r2SCAN+rVV10 gives Tl2GeSe3 (space group P-1) a density of 6.86 g/cm³ and a cohesive energy of 3.24 eV/atom. Experiment gives it a density of 6.81 g/cm³ (triclinic, X-ray density).